MgCdZnO₃ (P3m1, trigonal), biaxially strained by -1% in the (112̄0) plane by PBE+D3(BJ) (remark: doubtful) => hole mass (harmonic mean over directions) 1.093 m_e
GaAlO₃ (R3c, rhombohedral), biaxially strained by +0.5% in the (0001) plane by LDA => hole mass (harmonic mean over directions) 1.512 m_e, energy relative to the unstrained cell 0.646 meV/atom, mean in-plane stress, positive in tension 2.689 GPa